First-principles data

| Compound | Case | Functional | Remark | Result |
|---|---|---|---|---|
| Ce-alloyed polar Pca2₁ Hf0.5Zr0.5O2 with Ce on 6.25% of cation sites | (001) film with εxx = εyy = 0% in the film plane, one quasirandom Hf15Zr15Ce2O64 supercell, monodomain, index 1 for the long axis, index 3 for the polarization direction relative to fluorite | r2SCAN+rVV10 | not checked against measurements | piezoelectric constant d33,f of a clamped film (along its normal) -4.24 pm/V |
| wurtzite ZnO with Sr on 25% of the cation sites | stress-free, one quasi-random Zn36Sr12O48 cell, single domain | r2SCAN+rVV10 | this method missed its lab check | piezoelectric constant d33,f of a clamped film (along c) 9.40 pm/V |
| Lu-doped wurtzite AlN with Lu on 16.7% of cation sites | (0001) growth plane, -2% biaxial strain, one quasi-random Al40Lu8N48 simulation cell, free of domain walls | DFT-PBEsol | the same calculation in r2SCAN+rVV10 missed its lab check | piezoelectric constant d33,f of a clamped film (along its normal) 4.48 pm/V |
| wurtzite Al0.67Sc0.33N with Ga on 8.33% of the cation sites | (0001) film at -2% biaxial strain, one quasi-random Al28Sc16Ga4N48 cell, single domain | r2SCAN+rVV10 | this method missed its lab check | piezoelectric constant d33,f of a clamped film (along its normal) 6.53 pm/V |
| Pca2₁ HfO2 with Al on 6.25% and Nb on 6.25% of the cation sites | (001) film with εxx = εyy = -2% in the film plane, one quasirandom Hf28Al2Nb2O64 supercell, monodomain, index 1 for the long axis, index 3 for the polarization direction relative to fluorite | DFT-PBEsol | not checked against measurements | piezoelectric constant d33,f of a clamped film (along its normal) -1.93 pm/V |
| polar orthorhombic (Pca21) HfO2 with Ti on 6.25% of the cation sites | (001) film at +2% biaxial strain, one quasi-random Hf30Ti2O64 cell, single domain, axis 1 the long one and 3 along the polarization as counted from fluorite | DFT (LDA) | not checked against measurements | piezoelectric constant d33,f of a clamped film (along its normal) -6.89 pm/V |
| Be-doped wurtzite ZnO with Be on 8.33% of cation sites | (0001) growth plane, -3% biaxial strain, one quasi-random Zn44Be4O48 simulation cell, free of domain walls | DFT (LDA) | the same calculation in r2SCAN+rVV10 missed its lab check | piezoelectric constant d33,f of a clamped film (along its normal) 3.06 pm/V |
| La-doped wurtzite Al0.67Sc0.33N with La on 16.7% of cation sites | (0001) growth plane, 0% biaxial strain, one quasi-random Al24Sc16La8N48 simulation cell, free of domain walls | DFT (LDA) | the same calculation in r2SCAN+rVV10 missed its lab check | piezoelectric constant d33,f of a clamped film (along its normal) 12.69 pm/V |